First-principles data

Formula; Symmetry; Case; Theory; Remark; E_f [eV]
Sc2HfSiO7; Cm; point defect Vac_{Hf}^{×}, 44-atom simulation cell, with respect to the elemental phases; TM; doubtful: it includes the strain energy of another functional's geometry; 16.3
Ta3W2N5; P-6m2; neutral Ta vacancy (site 1 of 2), 40-atom cell, from the pure elements; DFT-PBEsol; -; 1.6
ordered Sn0.4Si0.2Ge0.4; P1; point defect Vac_{Si}^{×} (next to 3 Ge and 1 Sn), 30-atom simulation cell, with respect to the elemental phases; DFT-PBEsol; -; 0.6
SrCaY4S8; R3m; point defect Vac_{S}^{×} (next to 1 Ca, 1 Sr and 2 Y), 28-atom simulation cell, with respect to the elemental phases; OFR2; doubtful: it includes the strain energy of another functional's geometry; 4.8
LaRh2P2; P3221; point defect H_{i}^{×}, 30-atom simulation cell, with respect to the elemental phases; DFT-PBEsol; -; 0.4
K2Sc2As2O; I4/mmm; point defect As_{i}^{×}, 35-atom simulation cell, with respect to the elemental phases; DFT-r2SCAN; -; 2.1
Ca4ZnSn2; R-3m; neutral H interstitial, 28-atom cell, from the pure elements; vdW-DF3-opt2; doubtful: it includes the strain energy of another functional's geometry; 0.3
BaCaTa2O6; P4/mmm; point defect Vac_{O}^{×} (6-fold site), 30-atom simulation cell, with respect to the elemental phases; DFT-PBEsol; doubtful: a label or description may not fit the structure that was computed; 6.4
Ni2Zr3Ge4; C2/m; point defect Vac_{Zr}^{×} (8-fold site), 27-atom simulation cell, with respect to the elemental phases; mBEEF; doubtful: it includes the strain energy of another functional's geometry; 2.7
Pd13In3; Amm2; point defect Vac_{Pd}^{×} (site 5 of 7), palladium-rich, 32 atoms/cell; GAM; doubtful: it includes the strain energy of another functional's geometry; 1.3
BaYB12; P4/mmm; point defect Vac_{B}^{×} (site 1 of 3), 28-atom simulation cell, with respect to the elemental phases; DFT-PBEsol; -; 4.3
Ca8AuBi5; I-4; point defect Bi_{Ca}^{×} (site 2 of 2), 28-atom simulation cell, with respect to the elemental phases; DFT-r2SCAN; doubtful: it includes the strain energy of another functional's geometry; 2.4
Ti3V3C5N; P4/mmm; point defect Va_{V}^{×} (next to 6 C), 48-atom simulation cell, with respect to the elemental phases; DFT-PBEsol; doubtful: the cell's symmetry or starting geometry may have kept it from a lower structure; 6.4
NaGeP; P63mc; point defect Ge_{P}^{×}, 24-atom simulation cell, with respect to the elemental phases; TM; doubtful: it includes the strain energy of another functional's geometry; 1.1
Na3LuCl6; R-3; point defect Lu_{Na}^{×} (site 1 of 2), 30-atom simulation cell, with respect to the elemental phases; optPBE-vdW; doubtful: it includes the strain energy of another functional's geometry; 3.7
Y2Zn3Ge; Fmmm; point defect Vac_{Ge}^{×}, 36-atom simulation cell, with respect to the elemental phases; DFT-PBEsol; -; 2.7